Calculated properties

| crystal | symmetry | case | method | remark | result |
|---|---|---|---|---|---|
| Sn2PbBaO6 | P4/mmm | +1% uniaxial strain along [001] | PBEsol | doubtful | hole effective mass (harmonic mean over directions) 1.467 m0 |
| ZnAu3 | Pm-3m | - | PET-OMat-S (machine-learned potential) | - | isotropic aggregate VP 3.059 km s⁻¹; transverse sound velocity vt of the polycrystalline aggregate 1.040 km s⁻¹; Debye temperature derived from elastic moduli 136.5 K |